First-principles data

With DFT (LDA), we obtain for Ni<sub>3</sub>SiTe<sub>5</sub> [P31m] a net magnetization of 0.00 μB/atom.